DFT results

| formula | symmetry | system | functional | calculated minimum direct band gap [eV] | measured |
|---|---|---|---|---|---|
| La2YLuO6 | P3m1, #156 | +1.5% uniaxial strain along [11-20], other dimensions held | rSCAN | 4.000 | - |
| ZrSnSe4 | I-4, #82 | +3% biaxial strain in the (110) plane | DFT (PBEsol) | 0.812 | - |
| In2GaAlO6 | P-6m2, #187 | - | HSE06@PBE | 3.456 | - |
| CdIn2GeO6 | R3, #146 | - | HSE06@PBE | 2.743 | - |
| As2Se3 | - | sheet, +1.2% uniaxial strain along a shortest lattice vector | HSE06+D3(BJ) | 1.297 | - |
| zinc-blende ZnS | - | +2.25% shear strain between [001] and [110] | GW (G0W0 from PBE) | 3.324 | unstrained ZnS (sphalerite, F-43m): band gap = 3.6 eV (at Γ) |
| CdZrCSe | P3m1, #156 | - | DFT (LDA) | 1.070 | - |
| TlBiS2 | R-3m | - | PBE0@PBE | 1.455 | band gap = 0.4 eV |